diamond cubic Si (space group Fd-3m), Au on Si's site next to interstitial Na, charge +1, spin 1/2, about Cs symmetry, nucleus: Si with 4 Si at 2.35 to 2.47 Å and 1 Na at 2.77 Å, 4.46 Å from the atom with the most spin, mean of 2 alike by HSE (remark: the ground state is unsure; the isotropic part lacks core polarization) => isotropic ²⁹Si hyperfine coupling a -9.37 MHz, axial ²⁹Si hyperfine coupling b (A∥ = a + 2b) -2.36 MHz